Zr2Sn (I4/mmm), neutral Sn vacancy, 27-atom cell / r²SCAN (remark: doubtful: the average over energy may be far from the value at the Fermi level itself, and can even change the other way) / D(E) averaged from about 0.4 eV below to about 0.4 eV above E_F: 0.686 states/eV per atom
Fe2TlS2 (I4/mmm), Mn substituting for Fe, 1 in 10 / r²SCAN / D(E) averaged from about 0.4 eV below to about 0.4 eV above E_F: 0.416 states/eV per atom
BaTeSe₂ (P4mm, #99), Bi_Se, x_Bi = 12.5% / r²SCAN (remark: doubtful: this method may have relaxed the cell to another structure than the given one) / D(E) averaged from about 0.4 eV below to about 0.4 eV above E_F: 0.254 states/eV per atom
CuNiRu (P3m1, #156), Ir_Ru, substituted fraction x = 1/9 / HSE06 / D(E) averaged from about 0.4 eV below to about 0.4 eV above E_F: 0.690 states/eV per atom
Ta₂Zr (Fd3̄m, #227) / HSE03 / D(E) averaged from about 0.4 eV below to about 0.4 eV above E_F: 1.790 states/eV per atom
L21 AlCo₂Ti, Nb_Al, x_Nb = 25% / SOGGA / D(E) averaged from about 0.4 eV below to about 0.4 eV above E_F: 0.858 states/eV per atom / spin polarisation near the Fermi level: 20.45 % / cell spin magnetic moment: 4.955 Bohr magnetons / maximum local spin moment: 0.660 Bohr magnetons
TiMoSi4 (C2/m) / PBEsol / D(E) averaged from about 0.4 eV below to about 0.4 eV above E_F: 0.488 states/eV per atom
Si₂CSn (P2/m, #10) / LDA / D(E) averaged from about 0.4 eV below to about 0.4 eV above E_F: 0.094 states/eV per atom
Ta₅Ti (P2₁/m, #11), W_Ti, substituted fraction x = 1/4 / HSEsol / D(E) averaged from about 0.4 eV below to about 0.4 eV above E_F: 1.085 states/eV per atom
Nb10MoW (C2/m) / PBEsol / D(E) averaged from about 0.4 eV below to about 0.4 eV above E_F: 1.184 states/eV per atom / isotropic shear modulus μ (Hill approximation): 35.89 GPa / Young's modulus E in the Hill approximation: 101.6 GPa / highest zone-center phonon frequency of the computed cell: 235.1 cm^-1 / mixing energy relative to Nb₅Mo and Nb₅W in the P3̄m1 structure: -0.336 meV per atom / isotropic Poisson ratio (VRH): 0.415
Zn₃MgCa₄ (I4/mmm, #139) / PBEsol / D(E) averaged from about 0.4 eV below to about 0.4 eV above E_F: 0.744 states/eV per atom
AlNi₄U (F4̄3m, #216), In_Al, substituted fraction x = 1/4 / r²SCAN / D(E) averaged from about 0.4 eV below to about 0.4 eV above E_F: 1.547 states/eV per atom
ZrMg₃ (P4/mmm, #123) / SOGGA / D(E) averaged from about 0.4 eV below to about 0.4 eV above E_F: 0.605 states/eV per atom
VInMgO₄ (Imma, #74) / r²SCAN / D(E) averaged from about 0.4 eV below to about 0.4 eV above E_F: 0.140 states/eV per atom / spin polarisation near the Fermi level: 100 % / maximum local spin moment: 1.859 Bohr magnetons
SnIn₂Pd₄Ca (R3̄m, #166), Ge_Sn, x_Ge = 25% / PBEsol / D(E) averaged from about 0.4 eV below to about 0.4 eV above E_F: 0.364 states/eV per atom
Sn₂Pd₉Hf (P4/mmm, #123), Zn_Sn, substituted fraction x = 1/4 / r²SCAN / D(E) averaged from about 0.4 eV below to about 0.4 eV above E_F: 0.417 states/eV per atom